With r2SCAN with a full core hole, we obtain for an O atom (neighbours Ga at 1.81 Å (which has 4 O), Zn at 1.96 Å (4 O), In at 2.00 Å (4 O); 2.56 Å from the defect) at an O vacancy (charge +2; the missing O was bonded to 2 In and 1 Zn; nearest metals In at 2.0 Å, In at 2.1 Å, Zn at 2.8 Å, Zn at 3.5 Å and Ga at 3.6 Å) in InGaZnO4 in the amorphous state (1 eV broadening, energy scale calibrated to ZnO's measured peak) (remark: such values missed their lab check; a learned potential made the glass; includes a lasting rearrangement of the glass) an oxygen K-edge XAS onset (0.25 Mb cross-section threshold) of 531.07 eV, a centre of gravity of the oxygen K-edge X-ray absorption spectrum over 528–548 eV of 538.65 eV, an energy of the 1st of 2 peaks in the oxygen K-edge X-ray absorption spectrum of 536.7 eV and an O K-edge NEXAFS peak energy (2nd peak out of 2) of 544.9 eV.